Calculated properties

crystal; space group; system; method; remark; apparent carrier density from the size of the mean Hall coefficient at 295 K [×10²² cm⁻³]; Hall mobility at 295 K per nm of mean free path [cm²/(V s)]
Zr5Pt3; P63/mcm, no. 193; DFT-r2SCAN optimised crystal structure; PBEsol + Boltzmann transport with a constant mean free path; "the same calculation in r2SCAN missed its lab check; may not be converged; so anisotropic that a polycrystal's value can lie far from the mean"; 2.73; 1.45